DFT results

Calculations on AlPt2Mn (Fm-3m, No. 225) with DFT-PBE yield an electronic density of states near the Fermi level (within about 0.2 eV) of 0.472 states/eV per atom, an average band velocity magnitude at EF of 6.736 10⁵ m/s, a spin polarization P close to the Fermi level of -16.68 % and a maximum spin magnetic moment on a single atom of 3.715 Bohr magnetons. With SevenNet-l3i5+D3(BJ) (machine-learned potential), we obtain for MgCdSn2O6 (R3) (+0.75% biaxial strain in the (11-20) plane) a volume of 12.4 A^3/atom. With PBE+SOC, we obtain for an isolated sheet of GeTe an E_vac − E_CBM of 3.38 eV. Calculations on RuFe3Sn4 (R3) with DFT-PBEsol yield a magnetization M of 0.57 Bohr magnetons per atom.